DFT results

Q: What does PBEsol ΔSCF on r2SCAN geometries give for a Be substitutional on Ga next to a Se substitutional on As in GaAs (gallium monoarsenide) (charge 0, atom: Se with 1 Be at 2.39 Å and 3 Ga at 2.55 Å, part of the defect) (remark: such values missed their lab check, which had only other elements; one k-point can split like atoms by about 0.3 eV)?
A: The core-level Se 3d binding-energy shift (relative to Se on As's site at charge +1) is -0.29 eV.

Task: estimate the r2SCAN ΔSCF result for a Cl substitutional on Se next to a Li substitutional on Zn in ZnSe (zinc monoselenide) (charge 0, atom: Se with 3 Zn at 2.41 to 2.42 Å and 1 Li at 2.48 Å, 2.5 Å from the defect) (remark: such values missed their lab check, which had only other elements).
Answer: core-level Se 3d binding-energy shift (relative to the perfect crystal) -0.41 eV, initial-state part of the Se 3d shift (relative to the perfect crystal) -0.52 eV and final-state (screening) part of the Se 3d shift (relative to the perfect crystal) 0.11 eV

Task: estimate the r2SCAN ΔSCF result for a substitutional Se atom next to a substitutional Te atom in Si (elemental silicon) (charge +2, atom: Se with 3 Si at 2.40 Å, part of the defect) (remark: such values missed their lab check, which had only other elements; one k-point can split like atoms by about 0.3 eV; less sure, as charge may have moved towards the hole).
Answer: core-level Se 3d binding-energy shift (relative to Se on Si's site at charge 0) 0.33 eV and final-state (screening) part of the Se 3d shift (relative to Se on Si's site at charge 0) 0.22 eV

Q: What does PBEsol ΔSCF on r2SCAN geometries give for a C substitutional on S next to a Se substitutional on S in 2H-moly disulfide (2H polytype, at the measured lattice, charge 0, atom: Se with 3 Mo at 2.55 Å, 1 C at 2.63 Å and 6 S at 3.22 Å, part of the defect) (remark: such values missed their lab check, which had only other elements)?
A: The core-level Se 3d binding-energy shift (relative to Se on S's site at charge 0) is -0.01 eV.